| formula | symmetry | functional | electron effective mass [electron masses] |
|---|---|---|---|
| TiHf2O6 | P-31m | r2SCAN meta-GGA | 1.57 |